Calculated properties

* monoclinic intermetallic LaThNi2 (space group P21/m, no. 11): r2SCAN meta-GGA electrons per atom (filled shells, Th 5f) 0.6, band centre from the Fermi level (filled shells, Th 5f) -1.82 eV, electrons per atom (filled shells, Ni 3d) 8.8, band centre from the Fermi level (filled shells, Ni 3d) -2.13 eV
* monoclinic K2Re3C2N2Se5 (space group P21/c, no. 14): r2SCAN meta-GGA electrons per atom (filled shells, N 2p) 3.6, band centre from the valence band top (filled shells, N 2p) -4.49 eV, electrons per atom (filled shells, Se 4p) 4.4, band centre from the valence band top (filled shells, Se 4p) -3.22 eV
* tetragonal intermetallic MnCoPt2 (space group P4/mmm, no. 123): r2SCAN meta-GGA electrons per atom (filled shells, Mn 3d) 5.5, band centre from the Fermi level (filled shells, Mn 3d) -2.85 eV, electrons per atom (filled shells, Co 3d) 7.6, band centre from the Fermi level (filled shells, Co 3d) -2.69 eV, electrons per atom (filled shells, Pt 5d) 9.1, band centre from the Fermi level (filled shells, Pt 5d) -3.66 eV
* tetragonal intermetallic Nb2RuPd (space group P4/mmm, no. 123): r2SCAN meta-GGA electrons per atom (filled shells, Nb 4d) 4.1, band centre from the Fermi level (filled shells, Nb 4d) -2.34 eV, electrons per atom (filled shells, Ru 4d) 7.3, band centre from the Fermi level (filled shells, Ru 4d) -2.44 eV, electrons per atom (filled shells, Pd 4d) 9.1, band centre from the Fermi level (filled shells, Pd 4d) -3.92 eV
* Cs3Ac2ScS6 (space group C2/m): r2SCAN+rVV10 electrons per atom (filled shells, Cs 5p) 5.9, band centre from the valence band top (filled shells, Cs 5p) -7.76 eV, electrons per atom (filled shells, Sc 3d) 1.5, electrons per atom (filled shells, Ac 6d) 1.8, electrons per atom (filled shells, Ac 5f) 0.5, band centre from the valence band top (filled shells, Ac 5f) -2.18 eV
* C15 HfMo2: r2SCAN meta-GGA electrons per atom (filled shells, Hf 5d) 2.8, band centre from the Fermi level (filled shells, Hf 5d) -1.74 eV, electrons per atom (filled shells, Mo 4d) 5.2, band centre from the Fermi level (filled shells, Mo 4d) -2.35 eV
* monoclinic scandium magnesium carbide (Sc3MgC) (space group C2/m, no. 12): r2SCAN meta-GGA electrons per atom (filled shells, Sc 3d) 1.8, band centre from the Fermi level (filled shells, Sc 3d) -1.57 eV, electrons per atom (filled shells, C 2p) 3.5, band centre from the Fermi level (filled shells, C 2p) -2.61 eV
* CaYIr (space group C2/m): r2SCAN meta-GGA electrons per atom (filled shells, Y 4d) 2.1, band centre from the Fermi level (filled shells, Y 4d) -1.79 eV, electrons per atom (filled shells, Ir 5d) 8.4, band centre from the Fermi level (filled shells, Ir 5d) -2.36 eV
* triclinic intermetallic MnPd4Au2 (space group P1, no. 1): r2SCAN meta-GGA electrons per atom (filled shells, Mn 3d) 5.4, band centre from the Fermi level (filled shells, Mn 3d) -3.14 eV, electrons per atom (filled shells, Pd 4d) 9.4, band centre from the Fermi level (filled shells, Pd 4d) -2.35 eV, electrons per atom (filled shells, Au 5d) 9.7, band centre from the Fermi level (filled shells, Au 5d) -4.33 eV
* tetragonal intermetallic Mg8Ni (space group I4/mmm, no. 139): r2SCAN meta-GGA electrons per atom (filled shells, Ni 3d) 9.2, band centre from the Fermi level (filled shells, Ni 3d) -1.52 eV
* triclinic C14H8CuF4N4O4 (space group P-1, no. 2): r2SCAN+rVV10 electrons per atom (filled shells, Cu 3d) 9.3, band centre from the valence band top (filled shells, Cu 3d) -2.19 eV, electrons per atom (filled shells, C 2p) 2.4, band centre from the valence band top (filled shells, C 2p) -5.72 eV, electrons per atom (filled shells, O 2p) 4.7, band centre from the valence band top (filled shells, O 2p) -3.85 eV
* tetragonal BaNbO2N (space group P4mm, no. 99): r2SCAN meta-GGA electrons per atom (filled shells, N 2p) 4.2, band centre from the valence band top (filled shells, N 2p) -1.18 eV
* tetragonal europium nickel germanide (EuNiGe3) (space group I4mm, no. 107): r2SCAN meta-GGA electrons per atom (filled shells, Eu 5d) 1.9, band centre from the Fermi level (filled shells, Eu 5d) -4.03 eV, electrons per atom (filled shells, Eu 4f) 6.8, band centre from the Fermi level (filled shells, Eu 4f) -0.45 eV, electrons per atom (filled shells, Ni 3d) 8.9, band centre from the Fermi level (filled shells, Ni 3d) -2.44 eV
* monoclinic lanthanum cobalt silicide (La2CoSi2) (space group C2/m, no. 12): r2SCAN meta-GGA electrons per atom (filled shells, Si 3p) 3.0, band centre from the Fermi level (filled shells, Si 3p) -2.35 eV
* triclinic thorium protactinium oxide (Th9PaO20) (space group P-1, no. 2): r2SCAN meta-GGA electrons per atom (filled shells, Th 6d) 1.3, band centre from the valence band top (filled shells, Th 6d) -6.37 eV, electrons per atom (filled shells, Th 5f) 0.6, band centre from the valence band top (filled shells, Th 5f) -5.07 eV, electrons per atom (filled shells, Pa 6d) 1.4, band centre from the valence band top (filled shells, Pa 6d) -6.44 eV
* rhombohedral intermetallic Pd3Ag2 (space group R-3m, no. 166): r2SCAN meta-GGA electrons per atom (filled shells, Pd 4d) 9.3, band centre from the Fermi level (filled shells, Pd 4d) -2.32 eV, electrons per atom (filled shells, Ag 4d) 9.9, band centre from the Fermi level (filled shells, Ag 4d) -4.65 eV